First-principles data

Formula	System	Theory	Remark	Quadrupole coupling constant C_Q of ¹¹⁵In [MHz]	Quadrupole asymmetry parameter η
amorphous phase of In-Ga-Zn-O with 2:2:1 cation stoichiometry	In atom (bonded to 5 O at 2.06 to 2.18 Å), defect-free quenched configuration #2	DFT-r2SCAN	such values missed their lab check, which had only other elements; a learned potential made the glass; the sign means little, as η is near 1	188	0.90